compound; symmetry; method; result
La2PbSe; I41/amd; r2SCAN+rVV10; "unscreened plasma energy of free electrons 1.56 eV; lowest plasmon 10.85 eV; sunlight absorbed by an opaque piece 60 %; daylight through a 10 nm film 42 %; width of hyperbolic range 0.00 eV; mean interband ε2 from 800 to 2500 nm 18"
C26H22N6; P-1; r2SCAN+rVV10; "hole mass (at 16° from a) 1.6 m_e; hole mass (at 18° from b) 10 m_e; hole mass (at 4° from the normal to the ab plane) 43 m_e"
rhombohedral SrCu₂Ga; R-3m; r²SCAN; "shear modulus 28.4 GPa; Young's modulus 73.7 GPa; Poisson ratio 0.30; density 5.70 g/cm³; hydrostatic bulk modulus 58.0 GPa; universal anisotropy index 3.1"
triclinic CsRbFe₂Br₈; P-1; r2SCAN+U+rVV10 shifted to the HSE06 gap; "refractive index at long wavelengths 1.80; electronic permittivity 3.25; refractive index at 589 nm 1.90; birefringence at long wavelengths 0.026; birefringence at 589 nm 0.035; Abbe number 8.6"
triclinic AuTe₂S; P-1; r2SCAN+rVV10; "mean Bader charge (Au) -0.25 e; mean Bader charge (Te) 0.41 e; mean Bader charge (S) -0.58 e"
ScRh4Al3; P4/mmm; r²SCAN; "permittivity at 633 nm (ε1) 6.0; permittivity at 633 nm (ε2) 18"
triclinic LaTaON₂; P1; r2SCAN shifted to the HSE06 gap; "refractive index at long wavelengths 2.79; electronic permittivity 7.78; refractive index at 589 nm 3.05; birefringence at long wavelengths 0.114; birefringence at 589 nm 0.168; onset of direct absorption at 1 per μm 2.58 eV"
monoclinic Li₄FeSi₂O₇; Cc; r2SCAN+U; "energy above hull 13 meV/atom; density 2.94 g/cm³"
orthorhombic Ca₃Ga₅; Cmcm; r²SCAN; "absorption of a small sphere in water (400 to 700 nm) 11 μm²/μm³; absorption of a small sphere in water (700 to 1350 nm) 4.3 μm²/μm³"
Ba2HgBi2; Cmc21; r2SCAN+rVV10; "sunlight absorbed by an opaque piece 57 %; daylight through a 10 nm film 24 %; width of hyperbolic range 0.00 eV; mean interband ε2 from 800 to 2500 nm 6.4"
monoclinic K₂NaAgF₄; P2/m; r²SCAN; "energy above hull 41 meV/atom; cohesive energy 3.60 eV/atom; density 3.70 g/cm³"
trigonal CeNiNpO₆; P-31c; HSE; computed band gap 2.90 eV